First-principles data

Within r2SCAN, CdTaNi2 (P4/mmm) is found to have a cell volume per atom of 14.9 Å^3/atom. Within SevenNet-0 (machine-learned potential), orthorhombic TaIr2Co (#40) (remark: without LO-TO splitting) is found to have a highest phonon wavenumber at q = 0 (without LO–TO splitting) of 192 cm-1. Within PBEsol, Ga3AlBP5 (R3m) is found to have a theoretical minimum direct energy gap of 0.744 eV. orthorhombic Pb5Ge4Sn (#44) was studied in r2SCAN, where its cell volume per atom equals 33.1 Å^3/atom.